Simulation summary

Ba2RhPdSn4 (Amm2) / DFT (r2SCAN) / bulk modulus 56 GPa
Cu3SiSe2S2 (C2, #5) / DFT (r2SCAN) / bulk modulus 82 GPa
PdCu6Au (P4/mmm, #123) / DFT (r2SCAN) / bulk modulus 166 GPa
TbAl2Si2 (P-3m1, #164) / DFT (r2SCAN) / bulk modulus 84 GPa
La5GaTe8 (I-4, #82) / r2SCAN+rVV10 / bulk modulus 50 GPa
Ti3CO2 (Fddd, #70) / DFT (r2SCAN) / bulk modulus 230 GPa
lanthanum platinum borocarbide (I4/mmm, #139) / DFT (r2SCAN) / bulk modulus 201 GPa
ZnNi3B4O10 (P1, #1) / r2SCAN+U / bulk modulus 147 GPa
Sr2LaMn3O9 (C2/c) / r2SCAN+U / bulk modulus 175 GPa
La4Ir (I41/amd) / DFT (r2SCAN) / bulk modulus 36 GPa
face-centered cubic krypton / r2SCAN+rVV10 / bulk modulus 4 GPa; vs lab value: bulk modulus = 3.5 GPa (fcc, 0 K, adiabatic)
MoCrAs4 (Cm, #8) / DFT (r2SCAN) / bulk modulus 109 GPa
ZrRuSi (Pnma, #62) / DFT (r2SCAN) / bulk modulus 193 GPa
Cs2AgYCl6 (Fm-3m) / r2SCAN+rVV10 / bulk modulus 32 GPa
YbIn2Se4 (Cccm, #66) / r2SCAN+rVV10 / bulk modulus 40 GPa
Ta5WMo6 (Immm, #71) / DFT (r2SCAN) / bulk modulus 252 GPa